First-principles data

Compound	Symmetry	Method	Energy offset between the first and second valence bands [eV]
Sr2SiTe2Se2	P21/m	r²SCAN+rVV10	0.62
AgAlSeTe	I2<sub>1</sub>2<sub>1</sub>2<sub>1</sub>	r²SCAN+rVV10	0.01
BaHgO<sub>8</sub>Se<sub>2</sub>	R-3	r2SCAN	0.11
C<sub>15</sub>H<sub>14</sub>O<sub>2</sub>	P-1	r²SCAN+rVV10	0.23
F<sub>6</sub>PdSr<sub>2</sub>	Cmce	r2SCAN	0.00
C<sub>6</sub>H<sub>12</sub>N<sub>2</sub>O<sub>8</sub>	P2<sub>1</sub>/c	r²SCAN+rVV10	0.00
Cs<sub>3</sub>H<sub>5</sub>Pd	P4/mbm	r2SCAN	0.78
CaMgF4	P4/nbm	r2SCAN	0.00